When AlP (F-43m) with O on 1.56% of the P sites (3.8×10²⁰ cm⁻³) (periodic array of neutral dopants, at the undoped r2SCAN lattice, site symmetry 3m, no spin-orbit coupling) is calculated with LAK on r2SCAN geometries (remark: not checked against measurements), the theoretical ⟨E⟩ − E_v of the majority-spin impurity band in the bandgap is 1.44 eV, the theoretical lower edge of the majority-spin in-gap impurity band relative to the VBM is 1.30 eV, the theoretical energy above E_v of the top of the majority-spin impurity band in the band gap is 1.49 eV, the occupancy of the majority-spin in-gap impurity band is 100 %, the O character of the majority-spin in-gap impurity band is 13 % and the contribution of the atoms neighboring O to the majority-spin in-gap impurity band is 38 %. We ran LAK on r2SCAN geometries on InGaZnO4 in the R3m structure with 11.1% Se occupancy of the Ga positions (dopant density 1.4×10²¹ cm⁻³) (crystal with Ga and Zn in separate layers, periodic array of neutral dopants, at the undoped r2SCAN lattice, site symmetry m, no spin-orbit coupling) (remark: not checked against measurements; another form is close in energy, and other methods may prefer it) and found that its theoretical ⟨E⟩ − E_v of the majority-spin impurity band in the bandgap is 0.81 eV, its theoretical lower edge of the majority-spin in-gap impurity band relative to the VBM is 0.77 eV, its theoretical energy above E_v of the top of the majority-spin impurity band in the band gap is 0.85 eV, its occupancy of the majority-spin in-gap impurity band is 100 %, its Se character of the majority-spin in-gap impurity band is 42 % and its contribution of the atoms neighboring Se to the majority-spin in-gap impurity band is 37 %.